HfVO₄ [Cmmm, #65] | GGA-PBE | net magnetic moment 0.17 μB per atom
MnAs [Pnma] | rev-vdW-DF2 | net magnetic moment 0.79 μB per atom [measured: MnAs (phase not stated): saturation moment per atom 1.7 μB (saturation moment at 0 K)]